DFT results

When As substituting for S in Be2SSe in P-4m2 (1 in 16) is calculated with r²SCAN+D4, the substitution energy is 3.43 eV.

When the Se_O defect (4-fold site) in tetragonal La₂MoO₆ in I4₁/acd (1 out of 24) is calculated with LDA (remark: doubtful: it includes the strain energy of another functional's geometry), the substitution energy is 5.74 eV.